crystal	method	remark	result
a-B2O3–K2O–SiO2–Al2O3 (36.4 mol% B2O3, 25.4 mol% K2O, 30.5 mol% SiO2, 7.6 mol% Al2O3)	r²SCAN with HSE06's shift	a learned potential made the glass	theoretical Tauc gap 6.70 eV; refractive index at 633 nm 1.499
a-In2O3–HfO2–SnO2 (37.9 mol% In2O3, 31.7 mol% HfO2, 30.3 mol% SnO2)	r²SCAN+rVV10	a learned potential made the glass	density 7.387 g/cm³; Young's modulus 114 GPa; mean coordination of the cations 5.84; mean bond length 2.123 Å; formation energy -2.25 eV/atom
a-C20H8N8Si64 (2.433 g/cc)	r²SCAN	a learned potential made the glass	static dielectric constant 14.0
a-Ta2O5–SiO2–HfO2 (34.2 mol% Ta2O5, 47 mol% SiO2, 18.8 mol% HfO2)	r²SCAN with HSE06's shift	a learned potential made the glass	theoretical Tauc gap 4.98 eV; refractive index at 633 nm 1.865
a-SnO2–Ga2O3–GeO2–WO3 (79.6 mol% SnO2, 7.5 mol% Ga2O3, 6.5 mol% GeO2, 6.5 mol% WO3)	r²SCAN+rVV10	a learned potential made the glass	density 6.191 g/cm³; Young's modulus 110 GPa; mean coordination of the cations 5.56; mean bond length 2.017 Å; formation energy -1.78 eV/atom
a-Ge26Sb35Se39 (at.%)	r²SCAN with HSE06's shift	a learned potential made the glass; this method failed a lab check: Tauc gap, between like materials	theoretical Tauc gap 0.711 eV
a-Al2O3–HfO2 (53.8 mol% Al2O3, 46.2 mol% HfO2)	r²SCAN	a learned potential made the glass	static dielectric constant 12.6
a-Ge17Sb45Se38 (at.%)	r²SCAN with HSE06's shift	a learned potential made the glass	refractive index at 1550 nm 4.597
a-SiO2–GeO2–Al2O3 (44.2 mol% SiO2, 39.5 mol% GeO2, 16.3 mol% Al2O3)	r²SCAN with HSE06's shift	a learned potential made the glass	theoretical Tauc gap 5.20 eV; refractive index at 633 nm 1.536
Fe66B24C10 metallic glass (at.%)	r²SCAN	a learned potential made the glass	density 7.052 g/cm³; mean coordination 11.4; mean bond length 2.383 Å; formation energy 0.0811 eV/atom
Fe64Ta16P20 metallic glass (at.%)	r²SCAN	a learned potential made the glass	density 9.240 g/cm³; mean coordination 12.2; mean bond length 2.625 Å; formation energy -0.144 eV/atom
a-TiO2–MgO (62 mol% TiO2, 38 mol% MgO)	r²SCAN+rVV10	a learned potential made the glass	density 3.714 g/cm³; Young's modulus 128 GPa; mean coordination of the cations 5.55; mean bond length 1.983 Å; formation energy -3.22 eV/atom